{"compound": "bare W(110) slab", "system": "reaction Et2S → C2H5S* + C2H5* (Et2S = diethyl sulfide), 1.13 nm² supercell", "method": "r2SCAN+rVV10", "C-S distance at the transition state (a bond that the reaction breaks) [Å]": 2.26, "lower bound on the transition state's imaginary frequency [cm-1]": 325}